Task: estimate the r2SCAN-D4/SMD//B3LYP-D4 result for the aqueous cleavage of the Si-N bond of Si(NH2)3-NH2 (a cluster model of silicon nitride) by H2PO4⁻ (3 further explicit waters, etchant at 1 mol/L, associative path) (remark: this method missed its lab check; ωB97M-V's Si-N barriers are far below those from measured etch rates).
Answer: Gibbs energy barrier at 25 °C (largest rise from the reactants or any minimum reached first) 26.8 kJ/mol and log10 of the Eyring rate per bond in s⁻¹ (25 °C, 1 mol/L of etchant) 8.1

Task: estimate the LC-ωPBE-D3(BJ)/SMD//B3LYP-D4 result for Si–O bond cleavage in Si(OH)3-OSi(OH)3 (a cluster model of SiO2) by H2O2 in aqueous solution with the reagent's O–O bond left intact (associative attack at 1 molar etchant, with 3 more water molecules included explicitly) (remark: this method missed its lab check).
Answer: Gibbs energy barrier at 25 °C (largest rise from the reactants or any minimum reached first) 80.9 kJ/mol and log10 of the Eyring rate per bond in s⁻¹ (25 °C, 1 mol/L of etchant) -1.4